According to PBEsol, B2 CdSr has a density of states within about 0.2 eV of the Fermi level of 0.703 states/eV per atom, a mean Fermi velocity of 5.679 10⁵ m/s, a Drude plasma energy (mean over directions) of 4.848 eV and a resistivity times mean free path, ρλ (mean over directions) of 14.94 10⁻¹⁶ Ω m².
At the PBEsol level, trigonal AlO3Y in P3m1 shows a calculated band gap of 2.9 eV.
At the PBEsol level, wurtzite BP (+2% uniaxial strain parallel to [0001]) shows a mean transverse strain of -0.109 %.
At the PBEsol level, BeZnSeTe in R3m shows an elastic constant C33 of 127.5 GPa, an elastic constant C44 of 29.99 GPa, a Poisson's ratio (Hill average) of 0.270, a longitudinal speed of sound in a polycrystal of 4.556 km/s, a transverse speed of sound in a polycrystal of 2.557 km/s and an elastic Debye temperature of 301.7 K.
At the PBEsol level, rock-salt CHf in Fm-3m shows a bulk modulus of 255 GPa. Measurements on it find a bulk modulus of 242 GPa (B1 NaCl, 298 K).
At the vdW-DF level, Au3Pb in Pm-3m (on the lattice of Pd3Pb) (remark: doubtful) shows a mean Fermi velocity of 9.271 10⁵ m/s.
At the PET-OMAD-S (machine-learned potential) level, NaAlSi in P4/nmm (at 4 GPa) (remark: without LO-TO splitting) shows a top optical phonon of 419 cm-1.
According to r2SCAN, tetragonal GeHfO4 in I4_1md has a hole mass (harmonic mean over directions) of 1.717 m_e.
According to GW (G₀W₀@PBE), tetragonal AlAs2B in P-4m2 has a calculated band gap of 1.2 eV.
According to PBE, Ir2GeSi in Fm-3m (remark: doubtful: it includes the strain energy of another functional's geometry) has an energy of formation of -0.1 eV/atom.
At the PBE level, trigonal AlN3ScY in P3m1 shows a mean electron mass of 0.28 m_e.
According to HSE06@PBE, cubic F2Pb in Fm-3m has a calculated band gap of 5.7 eV. Experiment gives it a band gap of 5.0 eV (CaF2 type, approximate).